Calculated properties

Crystal	Symmetry	System	Functional	Remark	ΔE relative to the Amm2 ordered structure (100% unlike pairs) [meV per atom]
SrPbBiTaO6	Amm2, orthorhombic	Amm2 atomic arrangement with 0% mixed pairs	WC	doubtful: it includes the strain energy of another functional's geometry	-4.636